crystal, space group, system, functional, remark, result
O8 Si1 Sn6, I-4m2, "thallium replacing tin, substituted fraction x = 1/12", HSE06 hybrid DFT, -, calculated maximum gap around the Fermi energy 1.725 eV; calculated gap between the highest occupied and lowest unoccupied levels 0.000 eV
Pt1 Sb1 Se1 (010), Pmn2_1, 5.2-Å-thick slab, r2SCAN meta-GGA, -, average nearest-neighbour interatomic distance 2.439 Å; slab thickness between the outermost nuclei 4.447 Å; minimum distance between any two atoms 2.377 Å
Pt2 S2 Se4 Sn1, P3m1, "neutral selenium-site vacancy (site 2 of 4), supercell size: 36 atoms, reference: pure elements", HSE06+D3(BJ), doubtful: it includes the strain energy of another functional's geometry, E_f 2.72 eV
Au4 Ga2 In1 (10-11), R-3m, 7.3-Å-thick slab, HSE06 hybrid DFT, -, density of states N(E) averaged over approximately EF ± 0.2 eV 0.333 states/eV per atom